DFT results

Compound  System  Functional  Remark  Result
OH-covered amorphous SiO2 (4.1 nm⁻²)  etch step (*O)2Si(OH)2 + HF(g) → (*O)SiF(OH)2 + *OH (HF breaking the Si-O back bond), at a site where one Si atom starts bonded to O at 1.60, O at 1.63, O at 1.64, O at 1.64 Å, 1.45 nm² cell  transition-state theory on HSE06-D3(BJ)//r2SCAN+rVV10  r2SCAN+rVV10 missed its lab check on barriers; one patch of a glass that a learned potential made; one site of one small amorphous model; the surface is metastable, as it has a lower form  lg(r/s⁻¹) per free surface site at 25 °C, starting from the gas at a pressure of 1 Torr -7.3; lg(r/s⁻¹) per free surface site at 250 °C, starting from the gas at a pressure of 1 Torr -3.1; lg(r/s⁻¹) per free surface site at 600 °C, starting from the gas at a pressure of 1 Torr -0.8; log10 of the rate coefficient in s⁻¹ for crossing the activation barrier from the adsorbed state, 25 °C -6.5; log10 of the rate coefficient in s⁻¹ for crossing the activation barrier from the adsorbed state, 250 °C 1.5; log10 of the rate coefficient in s⁻¹ for crossing the activation barrier from the adsorbed state, 600 °C 5.8
bixbyite indium sesquioxide  point defect O_i, net spin 1 μB at charge -1 and 0 μB at charge -2  HISS  one charge is never the lowest (negative U); such values missed their lab check  Franck–Condon shift dFC in charge state -1, from the geometry of charge state -2 1.33 eV; mean number of phonons emitted (Huang–Rhys factor) on relaxing in charge state -1 from the charge -2 geometry 44; energy of the effective phonon mode at charge -1, 1D configuration coordinate for the -1/-2 transition 27 meV; Franck–Condon shift dFC in charge state -2, from the geometry of charge state -1 1.70 eV; mean number of phonons emitted (Huang–Rhys factor) on relaxing in charge state -2 from the charge -1 geometry 50; energy of the effective phonon mode at charge -2, 1D configuration coordinate for the -1/-2 transition 31 meV
aqueous cleavage of the Si-C bond of Si(OH)3-C2H5 (a cluster model of a low-k film, as made or after a plasma) by water  3 further explicit waters, in pure water, dissociative path  PBE0-D3(BJ)/SMD//B3LYP-D4  this method missed its lab check  complexation free energy at 25 °C (reactant complex minus separated reactants) 10.7 kJ/mol; Gibbs energy of the first transition state relative to the separated reactants (Si-C breaks and 3 H transfers, 25 °C) 192.6 kJ/mol; relative Gibbs free energy of the intermediate at 25 °C (bond broken and not replaced, separated reactants = 0) 114.4 kJ/mol; Gibbs energy ΔG of the post-reactive complex relative to the reactants at infinite separation (25 °C) -73.3 kJ/mol
otherwise H-covered Si(110)  band of the umbrella of GeH3 bonded to Si (one mode per cell) at the reacting site after the step GeH4(g) → GeH3* + H* (at two bonded surface atoms (bare Si and bare Si)), 1.3 nm² cell  DFT (PBEsol)  not checked against measurements; the product may have lower forms; rough, from few k-points  absolute IR intensity A per cell (E ∥ surface, both directions summed) 150 km/mol